Calculated properties

According to HSE06, MgInTiS4 (space group Imma) has a largest sphere-integrated Ti moment magnitude of 0.81 μB. At the HSE06 level, C26H22CuN8O12 (space group No. 2) shows a largest sphere-integrated Cu moment magnitude of 0.73 μB. According to HSE06, Mg2TaVO6 (space group No. 11) has a largest sphere-integrated V moment magnitude of 1.53 μB. According to HSE06, Mg5ScS6 (space group No. 12) has a largest sphere-integrated Sc moment magnitude of 0.60 μB. According to HSE06, Mn6O11F (space group Amm2) has a largest sphere-integrated Mn moment magnitude of 2.82 μB. According to HSE06, NaWO3 (space group No. 221) has a largest sphere-integrated W moment magnitude of 0.11 μB. At the HSE06 level, Rb3V2Cl2F5 (space group No. 139) shows a largest sphere-integrated V moment magnitude of 2.26 μB. At the HSE06 level, CsMn2PuBr8 (space group No. 148) shows a largest sphere-integrated Pu moment magnitude of 4.81 μB and a largest sphere-integrated Mn moment magnitude of 4.37 μB. According to HSE06, lanthanum monotelluride (space group No. 194) has a largest sphere-integrated La moment magnitude of 0.20 μB. According to HSE06, RbPbMnCl5 (space group No. 15) has a largest sphere-integrated Mn moment magnitude of 4.35 μB. According to HSE06, Sr2TiIrO6 (space group No. 225) has a largest sphere-integrated Ir moment magnitude of 0.47 μB. According to HSE06, SrAcOsO6 (space group No. 163) has a largest sphere-integrated Os moment magnitude of 0.43 μB.